DFT results

We ran r2SCAN on a substitutional Cd impurity at the Ba site (Cd_Ba) in rhombohedral BaTiO3 and found that its shortest Cd–O bond length, q = +2 is 2.28 angstrom, its cadmium displacement from the lattice site in the +2 charge state is 0.50 angstrom, its shortest Cd–O bond length, q = 0 is 2.33 angstrom and its cadmium displacement from the lattice site in the 0 charge state is 0.53 angstrom.

When Cd on Ce's site in ceria (CeO2) (Fm-3m) is calculated with r2SCAN (remark: this charge state isn't settled), the shortest Cd–O bond length, q = +3 is 2.17 angstrom, the cadmium displacement from the lattice site in the +3 charge state is 0.44 angstrom, the shortest Cd–O bond length, q = +1 is 2.21 angstrom, the cadmium displacement from the lattice site in the +1 charge state is 0.46 angstrom, the shortest Cd–O bond length, q = 0 is 2.25 angstrom and the cadmium displacement from the lattice site in the 0 charge state is 0.32 angstrom.

When Cd on Si's site in HfSiO4 (I41/amd) is calculated with DD-RSH-CAM (remark: this charge state isn't settled), the shortest Cd–O bond length, q = +4 is 2.18 angstrom, the cadmium displacement from the lattice site in the +4 charge state is 1.45 angstrom, the shortest Cd–O bond length, q = +3 is 2.00 angstrom, the cadmium displacement from the lattice site in the +3 charge state is 1.76 angstrom, the shortest Cd–O bond length, q = +1 is 1.96 angstrom and the cadmium displacement from the lattice site in the +1 charge state is 1.38 angstrom.